Mn₆IrCo [P6̄m2], Pd incorporated on the Co sublattice, 1 in 6 by r²SCAN -> lattice constant a 5.057 Å, lattice constant c 3.966 Å, mean distance from the doped site to its 12 nearest neighbours 2.574 Å, change in volume per atom 0.935 %
Ba₂CuZn₃Sn₄ [C222], Bi incorporated on the Sn sublattice (site 1 of 3), 1 in 12 by BEEF-vdW -> density of states within about 0.4 eV of the Fermi level 0.339 states/eV per atom
Re₃MoO₁₂ [Pmmm] by SCAN -> density of states within about 0.4 eV of the Fermi level 0.206 states/eV per atom
NaLiZnSe₂ (110) [C2/m], 7.6 Å film by PBEsol -> surface energy 0.54 J/m2
In₃Bi₂SbS₆ [Cm] by rVV10 -> hole mass (harmonic mean over directions) 0.391 m_e, shear modulus (Hill average) 13.02 GPa, Young's modulus (Hill average) 34.25 GPa, highest zone-centre vibration of the computed cell 237.9 cm⁻¹, Poisson's ratio (Hill average) 0.315
Ta₂W₂S₇Se [Cm], two-dimensional (2D) nanosheet, 2 layers by HISS (remark: doubtful) -> ionization energy 6.24 eV
Sc₄SbBi₃ [P2/c] by LDA -> density of states within about 0.4 eV of the Fermi level 0.221 states/eV per atom
In2SbTe [P4/mmm], neutral Te vacancy, 32-atom cell by BEEF-vdW -> density of states within about 0.4 eV of the Fermi level 0.420 states/eV per atom
CrCoGe [P6₃/mmc] by PBEsol+DMFT -> largest lasting moment of a d shell in the paramagnet 2.921 μB, largest instantaneous moment of a d shell 3.303 μB
Mo₂P₃ [P6̄m2], Se incorporated on the P sublattice (6-fold site), 1 in 21 by r²SCAN -> substitution energy 1.69 eV
Bi₃SeS₃ [P2₁/m], Te incorporated on the Se sublattice, 1 in 4 by HSE06 -> density of states within about 0.4 eV of the Fermi level 0.199 states/eV per atom
In2GaAl2Sb5 [I-4m2], (100) surface, 6.7 Å film by PBEsol -> surface energy 0.56 J/m2
CaPtGeSi2 [I4mm], (100) surface, 12.8 Å film by r²SCAN -> density of states within about 0.2 eV of the Fermi level 0.323 states/eV per atom
SnSi₁₁ [C222], neutral Li interstitial, 48-atom cell, Si-rich by LAK (remark: doubtful: it includes the strain energy of another functional's geometry) -> defect formation energy 0.60 eV
CaLa₃Fe₄O₁₂ [Pm], neutral O monovacancy (site 1 of 8), 40-atom cell by HSE06 -> density of states within about 0.4 eV of the Fermi level 0.007 states/eV per atom, net spin moment of the cell 40 μB, largest spin moment on one atom 4.168 μB
GdAgIn [P-62m] by MGGAC -> density of states within about 0.4 eV of the Fermi level 0.496 states/eV per atom, spin polarisation near the Fermi level -4.14 %, largest spin moment on one atom 6.940 μB